* amorphous HfO₂ with 6.7×10¹⁴ F atoms/cm², ligand transfer F* + HCl → Cl* + HF, which hands Cl to a top Hf atom (originally bonded to 5 F and 1 O), lateral cell area of 1.19 nm²: transition-state theory on r2SCAN+rVV10 (remark: this method missed its lab check on barriers; a lower path may exist; one patch of a glass that a learned potential made; the barrier may be largely the molecule's release from another site; the products lie above the transition state; the surface is metastable, as it has a lower form) log10 of the reaction rate per free site (s⁻¹) from the gas at 1 Torr and 150 °C 3.0, log10 of the reaction rate per free site (s⁻¹) from the gas at 1 Torr and 250 °C 2.9, log10 of the reaction rate per free site (s⁻¹) from the gas at 1 Torr and 350 °C 2.8
* alpha-SnO (P4/nmm), interstitial Pt: r2SCAN+rVV10 with HSE06 band edges (remark: a lower state may be missing; a further charge may be stable; this method missed its lab check) single stable charge state of the dopant 0.00 e
* amorphous multicomponent oxide with In, Ga and Zn cations in a mole ratio of 2:1:3, O atom (bonded to 3 In and 1 Zn; 2.99 Å from the defect) at interstitial H (charge -1; as a hydroxyl; nearest metals Zn at 2.5 Å, Zn at 2.6 Å, In at 2.7 Å, In at 2.9 Å and Zn at 2.9 Å): r2SCAN (remark: such values missed their lab check; a learned potential made the glass; it may ionize in a larger cell; metals trap two of the electrons, and in HSE06 such forms are almost never as stable as charge +1) ¹⁷O quadrupole coupling constant (C_Q) -2.45 MHz, asymmetry parameter of the nuclear quadrupole interaction 0.77
* AlNaSi (#129), after r2SCAN structural relaxation: r2SCAN ρλ along the a axis at constant λ 56.9 ×10⁻¹⁶ Ω m², ρ₀λ product along c (constant mean free path approximation) 919 ×10⁻¹⁶ Ω m², ρλ (constant λ, from direction-averaged σ) 82.8 ×10⁻¹⁶ Ω m²
* fragmentation of an isolated RuH(CO)₃ molecule into RuH(CO)₂⁻ and CO upon electron attachment: CCSD(T)//ωB97X-D3(BJ) (remark: not checked against measurements) 0 K thermochemical threshold energy -0.42 eV
* a-In-Ga-O (cation ratio In:Ga = 1:1), O atom (bonded to 2 In and 2 Ga; 3.30 Å from the defect) at an O vacancy (charge 0; the missing O was bonded to 1 In and 2 Ga; nearest metals Ga at 1.4 Å, Ga at 1.6 Å, In at 2.6 Å, In at 3.8 Å and In at 3.9 Å): r2SCAN (remark: such values missed their lab check; a learned potential made the glass) ¹⁷O quadrupole coupling constant (C_Q) -3.05 MHz, asymmetry parameter of the nuclear quadrupole interaction 0.75
* amorphous Si3N4 with 4.3 NH2 and 4.3 NH per nm², reaction [C5H7O2]* + Mo(cht)(CO)3 → [C5H7O2]Mo(cht)(CO)2* + CO (Mo(cht)(CO)3 = tricarbonyl(cycloheptatriene)molybdenum) at a full inhibitor layer of acetylacetone (enol) (bound by Hacac + NH2* → C5H7O2* + NH3; 3.4 per nm²), 1.16 nm² cell: r2SCAN+rVV10 (remark: not checked against measurements; its edge-sharing tetrahedra may be unusually reactive; one patch of a glass that a learned potential made; the slab has a lower form) adsorbed-product state energy with respect to the isolated reactants 0.43 eV, reaction energy including product desorption, relative to the separated reactants 0.59 eV
* Ti(NH)Br* → Ti(HBr)N* on N/Ti-terminated TiN(100): harmonic transition-state theory on rev-vdW-DF2 (remark: this method missed its lab check on barriers) base-10 logarithm of the forward reaction rate constant in s⁻¹ at 200 °C -18.3, base-10 logarithm of the forward reaction rate constant in s⁻¹ at 300 °C -12.8, base-10 logarithm of the forward reaction rate constant in s⁻¹ at 400 °C -8.9, log10 of the reverse rate constant in s⁻¹ at 300 °C 12.2
* otherwise Br-terminated Si(001)-(2×1), reaction SiH4(g) → SiH3* + H* (dissociative adsorption) at the two atoms of one dimer (bare Si and bare Si), 2.36 nm² slab cell: r2SCAN+rVV10 ΔZPE‡ (transition state minus adsorbed state) -0.02 eV, ΔZPE of the transition state relative to the separated reactants 0.03 eV, ΔZPE_ads before reaction 0.05 eV, ΔZPE of reaction (separated reactants → product) 0.07 eV
* gas-phase reaction Zr(NHtBu)4 → Zr(NHtBu)3 + NHtBu: a collision-limit estimate on PBE0-D3(BJ) (remark: not checked against measurements) log10 of an upper bound on the high-pressure rate constant in s⁻¹ at 200 °C -20.9, log10 of an upper bound on the high-pressure rate constant in s⁻¹ at 300 °C -13.6, log10 of an upper bound on the high-pressure rate constant in s⁻¹ at 400 °C -8.5
* clean 2×1-reconstructed Si(001) surface with one P impurity just beneath the reaction site, reaction PH3(g) → PH2* + H* (dissociative adsorption) at the two atoms of one dimer (bare Si and bare Si), 2.36 nm² slab cell: r2SCAN+rVV10 transition-state interatomic distance of the P–Si bond made in the reaction 2.28 angstrom, transition-state interatomic distance of the H–Si bond made in the reaction 2.08 angstrom, d(P–H) at the TS (bond cleaved) 1.56 angstrom, lower bound on ν_imag at the transition state 890 cm-1
* H-transfer step from adsorbed CHCHCHCHCHC to the Ni(111) surface, CHCHCHCHCHC* → CHCHCCHCHC* + H*: RPBE//rev-vdW-DF2 intrinsic activation energy of the surface step, from the adsorbed reactant 0.70 eV